DFT results

When the reaction Mo(N(CH3)2)4* → Mo(CH3NCH2)(N(CH3)2)3* + H* on Mo(110) precovered with 3.4 N(CH3)2 per nm² (1.75 nm² cell) is calculated with r2SCAN+rVV10//rev-vdW-DF2 (remark: the same calculation in rev-vdW-DF2 missed its lab check on clean surfaces' barriers; the barrier may be too low, as DFT didn't follow the whole path), the activation energy from the adsorbed reactant is 0.27 eV, the TS energy vs. gas-phase reactant is -1.00 eV and the change in transition-state energy from the clean surface, with both energies relative to the gas is 2.96 eV.
When Si₃H₈(ads) → SiH₃SiH₂(ads) + SiH₃(ads) on C54-phase TiSi₂(111) with Si termination is calculated with optB88-vdW//rev-vdW-DF2 (remark: the same calculation in rev-vdW-DF2 missed its lab check; an earlier saddle may be higher; it probably has a faster way to split), the activation energy from the adsorbed reactant is 0.31 eV and the TS energy vs. gas-phase reactant is -0.39 eV.
We ran rev-vdW-DF2 on CH₂NCH₂(ads) → CH₂NCH(ads) + H(ads) on Si-terminated tetragonal WSi₂(112) (remark: this method missed its lab check) and found that its activation energy from the adsorbed reactant is 1.15 eV.
When the H-transfer step from adsorbed CH₂CHCHCHO to the Ir(211) surface, CH₂CHCHCHO* → CH₂CHCHCO* + H* is calculated with RPBE//rev-vdW-DF2, the activation energy from the adsorbed reactant is 0.68 eV.
We ran r2SCAN+rVV10//rev-vdW-DF2 on the H-transfer step from adsorbed Ru(OH) to the Ru(101̄5) surface, Ru(OH)* → RuO* + H* (remark: the same calculation in rev-vdW-DF2 missed its lab check) and found that its activation energy from the adsorbed reactant is 1.16 eV.
When the reaction Ti(N(CH3)2)Cp(NH)* → Ti(N(CH3)2)CpN* + H* on N/Ti-terminated TiN(100) is calculated with RPBE//rev-vdW-DF2, the activation energy from the adsorbed reactant is 1.61 eV.
We ran RPBE//rev-vdW-DF2 on SiH₂Br(ads) → SiHBr(ads) + H(ads) on Si-terminated tetragonal MoSi₂(112) and found that its activation energy from the adsorbed reactant is 0.80 eV.
We ran r2SCAN+rVV10//rev-vdW-DF2 on H abstraction from SiH₃N(C(CH₃)(NCH₃))(CH₃)* by the Si-terminated NiSi₂(111) surface to give SiH₂N(C(CH₃)(NCH₃))(CH₃)* and H* (remark: the same calculation in rev-vdW-DF2 missed its lab check; it probably has a faster way to split) and found that its activation energy from the adsorbed reactant is 0.13 eV and its TS energy vs. gas-phase reactant is -1.08 eV.
We ran r2SCAN+rVV10//rev-vdW-DF2 on Al(CH₃)₂ClF* → Al(CH₃)₂F* + Cl* on the Al-terminated RuAl(100) surface (remark: the same calculation in rev-vdW-DF2 missed its lab check) and found that its activation energy from the adsorbed reactant is 0.05 eV.
We ran r2SCAN+rVV10//rev-vdW-DF2 on the surface reaction Ta(CH₃)₂NCl₂(ads) → Ta(CH₃)₂Cl₂(ads) + N(ads) on ε-TaN(101̄1) with N termination (remark: the same calculation in rev-vdW-DF2 missed its lab check; a lower path, on which other bonds change too, may exist; the barrier may be too low, as DFT didn't follow the whole path) and found that its activation energy from the adsorbed reactant is 1.69 eV.
When SiH₃F* → SiH₃* + F* on the Si-terminated NbSi₂(101̄2) surface is calculated with rev-vdW-DF2 (remark: this method missed its lab check), the activation energy from the adsorbed reactant is 0.54 eV and the TS energy vs. gas-phase reactant is -0.46 eV.
When the splitting of surface-bound SiH into adsorbed hydrogen and silicon atoms on Rh(211) is calculated with r2SCAN+rVV10//rev-vdW-DF2 (remark: the same calculation in rev-vdW-DF2 missed its lab check; the slab's lower magnetic state isn't used), the activation energy from the adsorbed reactant is 0.01 eV.